DFT results

- InSiP (R3m): EV93 conduction-band effective mass 0.20 m_0